With HSE06, we obtain for Mn substituting for Ir in IrAlF6 (space group R-3) (1 in 4) (remark: doubtful: it includes the strain energy of another functional's geometry) a ΔE_sub of -4.5 eV.

Calculations on Zr at the Ti position (ZrTi) in TiPo (space group P63/mmc) (1 in 18) with PBEsol yield a ΔE_sub of -0.5 eV.

Calculations on Sb substituting for In (site 1 of 2) in In3Te4 (space group R-3m) (1 in 12) with rVV10 yield a ΔE_sub of 0.5 eV.

With vdW-DF-cx, we obtain for Sb substituting for Cu in SrCu3O4 (space group Pm-3n) (1 in 12) (remark: doubtful: it includes the strain energy of another functional's geometry) a ΔE_sub of -0.5 eV.

With OFR2, we obtain for Cd substituting for In in SrIr2In2 (space group I4/mmm) (1 in 10) (remark: doubtful: it includes the strain energy of another functional's geometry) a ΔE_sub of 0.6 eV.

Calculations on W at the Si position (WSi) in Hf5Si3 (space group P63/mcm) (1 in 12) with SCAN+rVV10 (remark: doubtful: it includes the strain energy of another functional's geometry) yield a ΔE_sub of 3.2 eV.

With WC, we obtain for Tl at the Ga position (TlGa) (next to 2 Ga, 6 Zn and 4 Zr) in Zr2Zn3Ga3 (space group Pmmm) (1 in 12) (remark: doubtful: it includes the strain energy of another functional's geometry) a ΔE_sub of 1.3 eV.

With r2SCAN, we obtain for Mn substituting for Ge in Fe13Ge3 (space group Pm-3m) (1 in 6) (remark: doubtful: it includes the strain energy of another functional's geometry) a ΔE_sub of 0.6 eV.